LDA on r2SCAN+rVV10 geometries gives a free-standing (001) film of 6 cation layers cut from monoclinic (P21/c) HfO2 (2×1 cell, bare, doped with 1 N for O and 1 F for O per 53 Å² cell, dopants in the middle layers) (remark: not checked against measurements) an E_sol(N), HF and NH₃ consumed, H₂O released of 1.860 eV per N and an absolute value of the change in the vacuum potential jump on dopant incorporation of 0.41 eV. DFT-r2SCAN gives an O atom (bonded to 3 In and 1 Zn; 3.63 Å from the defect) at an O vacancy with one H 2.2 Å away (charge -1; as H on metal; the missing O was bonded to 2 In and 2 Ga; the metals nearest to the vacant site are In at 1.5 Å, Zn at 1.7 Å, In at 2.3 Å, Ga at 2.8 Å and Ga at 3.7 Å) in amorphous oxide with a metal composition of In:Ga:Zn = 4:2:3 (remark: not checked against measurements; a learned potential made the glass; metals trap two of the electrons, and in HSE06 such forms are almost never as stable as charge +1; without the cell's charged background, about 0.2 eV higher per unit of positive charge; with the core hole its sign may differ) an initial-state O 1s core-level binding energy shift relative to the O average in the defect-free film of -0.09 eV and an initial-state O 1s core-level binding energy shift relative to the same atom in the defect-free structure of -0.01 eV. r2SCAN ΔSCF on r2SCAN+rVV10 geometries predicts that a C atom (in C2H5OSb; bonded to 3 H and C) of the adsorbed product of the step O-H* + O-Sb(OEt)2* → (O)2Sb(OEt)* + EtOH (earlier: Sb(OEt)3 binds at O-H and loses OEt as EtOH) on amorphous SiO₂ surface with OH at an areal density of 4.1 nm⁻² (adsorbate coverage of 0.69 per nm²) (remark: not checked against measurements; one small patch, and a learned potential made the glass; the surface is metastable, as it has a lower form; the product may have lower forms) has an initial-state part of the C 1s shift (relative to C bonded to 3 H and C in gaseous Sb(OEt)3) of 0.26 eV. HISS gives an O vacancy near the interface of SiO₂ on polar GaN surfaces (3.0 Å into the amorphous SiO2 from interface 1, the Ga face, (0001), of GaN against SiO2, total charge +1, reaction: Si-H-Si → Si-Si + H on a nearby anion) (remark: one path at one site in one model; the products have a lower arrangement; not checked against measurements) a backward barrier of 1.84 eV and an energy difference between final and initial states, E_f − E_i of 0.68 eV.